First-principles data

Lu₂MnVO₆ (P2₁/c, monoclinic)
functional: the RPA on the spins' coupling (on r²SCAN+U's orbitals)
remark: too small to rank the orders
E_AFM − EFM (RPA): 0.0 meV per magnetic atom

Sr₃Co₂O₅Br₂ (C2, monoclinic)
functional: the RPA on the spins' coupling (on r²SCAN+U's orbitals)
E_AFM − EFM (RPA): -156 meV per magnetic atom